Computed values

Within r2SCAN on HSE06 geometries, a pair made of S at the O position and an O vacancy defect in β-Ga2O3 (charge +1, spin 1/2, on the O site with 3 Ga at a mean 1.91 Å and the O site with 3 Ga at a mean 1.91 Å, about C1 symmetry, nucleus: Ga with 3 O at 1.85 to 1.89 Å, with the most spin) (remark: this charge is never the stable one) is found to have a ⁶⁹Ga nuclear quadrupole coupling eQV_zz/h of 16.1 MHz and a Voronoi spin population of the atom of 0.386 electrons.

A pair made of Be at the Ga position and Mn at the Ga position in wurtzite GaN (charge +1, spin 1, about Cs symmetry, nucleus: Ga with 4 N at 1.93 to 2.01 Å, 3.2 Å from the atom with the most spin, mean of 2 alike) was studied in r2SCAN on HSE06 geometries, where its ⁶⁹Ga nuclear quadrupole coupling eQV_zz/h equals 21.0 MHz and its Voronoi spin population of the atom equals 0.009 electrons.